With DFT (PBEsol), we obtain for Pd5InSe (P4/mmm) (r2SCAN structure) a product of bulk resistivity and electron mean free path for current along a, with constant mean free path of 18.4 ×10⁻¹⁶ Ω m², a ρλ along the c axis at constant λ of 17.2 ×10⁻¹⁶ Ω m² and a ρλ product (constant mean free path, from the direction-averaged conductivity) of 18.0 ×10⁻¹⁶ Ω m².

Calculations on antiperovskite Sc3InN (r2SCAN-optimized geometry) with r2SCAN with spin–orbit coupling yield a product of bulk resistivity and electron mean free path, ρ₀λ, for constant mean free path of 19.9 ×10⁻¹⁶ Ω m².

With r2SCAN with spin–orbit coupling, we obtain for Ga (Cmcm) (r2SCAN-relaxed structure, a < c < b) (remark: the lattice has imaginary phonons at 295 K in one or more functionals) a product of bulk resistivity and electron mean free path for current along a, with constant mean free path of 8.36 ×10⁻¹⁶ Ω m², a resistivity–mean free path product for transport along b, constant-λ approximation of 8.20 ×10⁻¹⁶ Ω m², a ρλ along the c axis at constant λ of 5.65 ×10⁻¹⁶ Ω m² and a ρλ product (constant mean free path, from the direction-averaged conductivity) of 7.17 ×10⁻¹⁶ Ω m².

Calculations on hexagonal BaZrSe3 (r2SCAN-optimized geometry) with r2SCAN meta-GGA (remark: without dispersion, so weakly bound layers or chains may lie too far apart; its Fermi surface is small, so slight doping could change this greatly; it has a gap, or nearly one, in some functional, so may be no metal) yield a product of bulk resistivity and electron mean free path for current along a, with constant mean free path of 889 ×10⁻¹⁶ Ω m², a ρλ along the c axis at constant λ of 1610 ×10⁻¹⁶ Ω m² and a ρλ product (constant mean free path, from the direction-averaged conductivity) of 1050 ×10⁻¹⁶ Ω m².

Calculations on Ti6Ge5 (Ibam) (structure optimized with r2SCAN, axes chosen so that b > a > c) with DFT (PBEsol) yield a product of bulk resistivity and electron mean free path for current along a, with constant mean free path of 24.8 ×10⁻¹⁶ Ω m², a resistivity–mean free path product for transport along b, constant-λ approximation of 43.0 ×10⁻¹⁶ Ω m², a ρλ along the c axis at constant λ of 13.3 ×10⁻¹⁶ Ω m² and a ρλ product (constant mean free path, from the direction-averaged conductivity) of 21.7 ×10⁻¹⁶ Ω m².

With DFT (PBEsol), we obtain for B2 MgAg (remark: not checked against measurements) a product of bulk resistivity and electron mean free path, ρ₀λ, for constant mean free path of 9.08 ×10⁻¹⁶ Ω m².

With DFT (PBEsol), we obtain for BaAg2 (P6/mmm) (r2SCAN-optimized geometry) a product of bulk resistivity and electron mean free path for current along a, with constant mean free path of 19.2 ×10⁻¹⁶ Ω m², a ρλ along the c axis at constant λ of 32.2 ×10⁻¹⁶ Ω m² and a ρλ product (constant mean free path, from the direction-averaged conductivity) of 22.2 ×10⁻¹⁶ Ω m².

Calculations on TiB (Pnma) with HSE06 hybrid DFT (remark: not checked against measurements) yield a product of bulk resistivity and electron mean free path for current along a, with constant mean free path of 19.6 ×10⁻¹⁶ Ω m², a resistivity–mean free path product for transport along b, constant-λ approximation of 5.91 ×10⁻¹⁶ Ω m², a ρλ along the c axis at constant λ of 16.7 ×10⁻¹⁶ Ω m² and a directionally averaged resistivity–mean free path product, constant-λ approximation of 10.7 ×10⁻¹⁶ Ω m².

With r2SCAN meta-GGA, we obtain for full-Heusler ScNi2In (r2SCAN-optimized geometry) a product of bulk resistivity and electron mean free path, ρ₀λ, for constant mean free path of 9.20 ×10⁻¹⁶ Ω m².

Calculations on CaAuCd (Pnma) (relaxed using the r2SCAN functional, b the shortest axis and c the longest) with r2SCAN meta-GGA yield a product of bulk resistivity and electron mean free path for current along a, with constant mean free path of 19.2 ×10⁻¹⁶ Ω m², a resistivity–mean free path product for transport along b, constant-λ approximation of 14.2 ×10⁻¹⁶ Ω m², a ρλ along the c axis at constant λ of 18.1 ×10⁻¹⁶ Ω m² and a ρλ product (constant mean free path, from the direction-averaged conductivity) of 16.9 ×10⁻¹⁶ Ω m².

With r2SCAN with spin–orbit coupling, we obtain for LaNiGa2 (Cmmm) (r2SCAN-relaxed structure, a < c < b) a product of bulk resistivity and electron mean free path for current along a, with constant mean free path of 11.4 ×10⁻¹⁶ Ω m², a resistivity–mean free path product for transport along b, constant-λ approximation of 51.3 ×10⁻¹⁶ Ω m², a ρλ along the c axis at constant λ of 9.68 ×10⁻¹⁶ Ω m² and a ρλ product (constant mean free path, from the direction-averaged conductivity) of 14.2 ×10⁻¹⁶ Ω m².

With LAK, we obtain for Ti6O (P-31c) (r2SCAN-optimized geometry) a product of bulk resistivity and electron mean free path for current along a, with constant mean free path of 24.6 ×10⁻¹⁶ Ω m², a ρλ along the c axis at constant λ of 22.5 ×10⁻¹⁶ Ω m² and a ρλ product (constant mean free path, from the direction-averaged conductivity) of 23.8 ×10⁻¹⁶ Ω m².

With DFT (PBEsol), we obtain for Heusler LiAg2In (r2SCAN-optimized geometry) a product of bulk resistivity and electron mean free path, ρ₀λ, for constant mean free path of 9.54 ×10⁻¹⁶ Ω m².

With HSE06 hybrid DFT, we obtain for LaRu2As2 (I4/mmm) (r2SCAN structure) a product of bulk resistivity and electron mean free path for current along a, with constant mean free path of 22.0 ×10⁻¹⁶ Ω m², a ρλ along the c axis at constant λ of 9.72 ×10⁻¹⁶ Ω m² and a ρλ product (constant mean free path, from the direction-averaged conductivity) of 15.5 ×10⁻¹⁶ Ω m².

Calculations on NbPd2 (Immm) (r2SCAN-optimized geometry with lattice parameters a < b < c) with LAK yield a product of bulk resistivity and electron mean free path for current along a, with constant mean free path of 6.19 ×10⁻¹⁶ Ω m², a resistivity–mean free path product for transport along b, constant-λ approximation of 8.23 ×10⁻¹⁶ Ω m², a ρλ along the c axis at constant λ of 15.2 ×10⁻¹⁶ Ω m² and a ρλ product (constant mean free path, from the direction-averaged conductivity) of 8.60 ×10⁻¹⁶ Ω m².

Calculations on Li2Pd (P6/mmm) with TASK (remark: not checked against measurements; the lattice has imaginary phonons at 295 K in one or more functionals) yield a product of bulk resistivity and electron mean free path for current along a, with constant mean free path of 21.0 ×10⁻¹⁶ Ω m², a ρλ along the c axis at constant λ of 7.29 ×10⁻¹⁶ Ω m² and a directionally averaged resistivity–mean free path product, constant-λ approximation of 12.9 ×10⁻¹⁶ Ω m².

With LAK, we obtain for Li3Ga2 (R-3m) (r2SCAN structure) a product of bulk resistivity and electron mean free path for current along a, with constant mean free path of 14.4 ×10⁻¹⁶ Ω m², a ρλ along the c axis at constant λ of 17.9 ×10⁻¹⁶ Ω m² and a ρλ product (constant mean free path, from the direction-averaged conductivity) of 15.4 ×10⁻¹⁶ Ω m².

Calculations on CuAl2-type AgIn2 with TASK (remark: not checked against measurements) yield a product of bulk resistivity and electron mean free path for current along a, with constant mean free path of 9.52 ×10⁻¹⁶ Ω m², a ρλ along the c axis at constant λ of 9.91 ×10⁻¹⁶ Ω m² and a directionally averaged resistivity–mean free path product, constant-λ approximation of 9.64 ×10⁻¹⁶ Ω m².

With DFT (PBEsol), we obtain for MgZn2-type KAu2 (r2SCAN-optimized geometry) a product of bulk resistivity and electron mean free path for current along a, with constant mean free path of 20.2 ×10⁻¹⁶ Ω m², a ρλ along the c axis at constant λ of 20.8 ×10⁻¹⁶ Ω m² and a ρλ product (constant mean free path, from the direction-averaged conductivity) of 20.4 ×10⁻¹⁶ Ω m².

With TASK, we obtain for Au2TiAl (Fm-3m) (remark: not checked against measurements; the lattice has imaginary phonons at 295 K in one or more functionals) a product of bulk resistivity and electron mean free path, ρ₀λ, for constant mean free path of 13.5 ×10⁻¹⁶ Ω m².

With HSE06 hybrid DFT, we obtain for CsCl-type PdCu (remark: not checked against measurements) a product of bulk resistivity and electron mean free path, ρ₀λ, for constant mean free path of 12.4 ×10⁻¹⁶ Ω m².

Calculations on CsHg2 (Imma) (r2SCAN-optimized geometry with lattice parameters a < b < c) with DFT (PBEsol) yield a product of bulk resistivity and electron mean free path for current along a, with constant mean free path of 22.6 ×10⁻¹⁶ Ω m², a resistivity–mean free path product for transport along b, constant-λ approximation of 30.7 ×10⁻¹⁶ Ω m², a ρλ along the c axis at constant λ of 33.5 ×10⁻¹⁶ Ω m² and a ρλ product (constant mean free path, from the direction-averaged conductivity) of 28.2 ×10⁻¹⁶ Ω m².

Calculations on HfVSi (P4/nmm) (r2SCAN-optimized geometry) with r2SCAN meta-GGA yield a product of bulk resistivity and electron mean free path for current along a, with constant mean free path of 13.4 ×10⁻¹⁶ Ω m², a ρλ along the c axis at constant λ of 31.0 ×10⁻¹⁶ Ω m² and a ρλ product (constant mean free path, from the direction-averaged conductivity) of 16.5 ×10⁻¹⁶ Ω m².

With LAK, we obtain for Sc3RuC4 (C2/m) (crystal structure from r²SCAN, cell edges b, c, a in order of increasing length) a ρλ product (constant mean free path, from the direction-averaged conductivity) of 28.2 ×10⁻¹⁶ Ω m².